We ran DFT-r2SCAN on TaPt6Cu (P4/mmm) and found that its D(EF) with spin-orbit interaction is 0.76 per eV per atom and its binding energy per atom relative to free atoms (SOC included) is 5.77 eV atom⁻¹.
When Ba2MgMoO6 (Fm-3m) is calculated with DFT-r2SCAN, the G-modulus is 81.9 GPa, the elastic modulus (E) is 204 GPa, the Poisson's ratio is 0.25, the ρ is 6.14 g/cm³, the bulk modulus B is 134 GPa and the elastic anisotropy (universal index) is 0.24.
When RbSb3Se5 (P2_1/c) is calculated with r²SCAN+rVV10, the electron DOS effective mass is 1.1 mₑ, the effective density of states at the conduction band edge at 300 K is 2.9e+19 cm⁻³, the energy difference between the first and second conduction bands is 0.03 eV, the hole effective mass mh* is 1.2 mₑ, the hole density-of-states effective mass is 1.3 mₑ and the hole effective density of states (Nv) at 300 K is 3.7e+19 cm⁻³.
We ran DFT-r2SCAN on BaRb2P4O12 (I-4) and found that its V/N is 16.7 Å^3/atom.
We ran DFT-HSE06 on CuMnOSe (P4/nmm) and found that its computed smallest valence-to-conduction band separation at the same k-point is 1.97 eV.
We ran DFT-r2SCAN on Co4Zr4Ge7 (I4/mmm) (remark: metallic, and in good metals electrons carry most of the heat) and found that its Pugh ratio (K/G) is 1.53, its compressional wave velocity is 5.93 km/s, its transverse elastic wave velocity vt is 3.51 km/s, its average sound velocity is 3.88 km/s, its TD is 467 K and its amorphous limit of the lattice thermal conductivity is 1.2 W/(m K).
When Na2TiB2O6 (C2/m) is calculated with DFT-r2SCAN, the electron effective mass along [010] is 1.9 mₑ, the me* at 16° from c is 3.1 mₑ and the effective electron mass at 16° to the a* axis is 5.4 mₑ.
When VKAsI6 (P312) is calculated with r²SCAN + spin-orbit coupling, the anisotropy constant K is 0.067 MJ/m³ and the MAE is 0.15 meV per magnetic atom.
We ran DFT-r2SCAN on AlIr2Hf2 (Immm) and found that its interband part of Im ε(ω) at a photon energy of 3 eV is 13 and its interband part of Im ε(ω) at a photon energy of 5 eV is 11.
When BaCaH2P2O8 (P2_1/c) is calculated with DFT-r2SCAN, the magnitude of CQ(Ca) is 2.27 MHz and the maximum calcium nuclear quadrupole resonance (NQR) frequency is 0.458 MHz.
We ran r²SCAN+rVV10 on PdNiSe4 (P2/m) and found that its interband part of Im ε(ω) at a photon energy of 0.5 eV is 53, its interband part of Im ε(ω) at a photon energy of 0.75 eV is 44, its interband part of Im ε(ω) at a photon energy of 1 eV is 40, its interband part of Im ε(ω) at a photon energy of 1.25 eV is 37, its interband part of Im ε(ω) at a photon energy of 1.5 eV is 31 and its interband part of Im ε(ω) at a photon energy of 2 eV is 27.
We ran DFT-r2SCAN on CrFe3Sb4 (P-3m1) and found that its V/N is 19.2 Å^3/atom.